DFT results

Calculations on the magnesium-tantalum pair (Mg_Zr–Ta_Zr) in monoclinic ZrO2 [P21/c] (charge 0, spin 1/2, about C1 symmetry, nucleus: Zr with 7 O at 2.03 to 2.27 Å, 2.2 Å from the atom with the most spin) with DD-PBE0 on HSE06 geometries (remark: this charge is never the stable one) yield a quadrupole coupling eQVzz/h of ⁹¹Zr of 16.9 MHz and a net spin on the atom (in its Voronoi cell) of -0.012 electrons.
Calculations on Co on Hf's site in HfZrO4 [Pc] (polar orthorhombic phase, Hf and Zr in alternate (001) planes, charge -2, spin 3/2, about C1 symmetry, nucleus: Zr with 7 O at 1.98 to 2.29 Å, 3.6 Å from the atom with the most spin) with DD-PBE0 on HSE06 geometries (remark: not checked against measurements; the sign means little, as η is near 1) yield a quadrupole coupling eQVzz/h of ⁹¹Zr of -28.3 MHz.
Calculations on Y on Zr's site next to a vacancy of O in ZrSiO4 [I41/amd] (charge 0, spin 1/2, about Cs symmetry, nucleus: Zr with 8 O at 2.11 to 2.28 Å, 3.66 Å from the atom with the most spin) with PBEsol on HSE06 geometries (remark: this charge is never the stable one) yield a quadrupole coupling eQVzz/h of ⁹¹Zr of 23.1 MHz and a net spin on the atom (in its Voronoi cell) of 0.013 electrons.
Calculations on the niobium-zirconium pair (Nb_Hf–Zr_Hf) in baddeleyite-type HfO2 (charge 0, spin 1/2, about C1 symmetry, nucleus: Zr with 7 O at 2.04 to 2.27 Å, part of the defect, 3.92 Å from the atom with the most spin) with HSE06 (remark: not checked against measurements) yield a quadrupole coupling eQVzz/h of ⁹¹Zr of -23.0 MHz and a field-gradient asymmetry η of 0.23.